We ran r2SCAN+rVV10 on TaNb4Se2S2 (No. 12) and found that its shear modulus is 68 GPa and its Young's modulus is 175 GPa.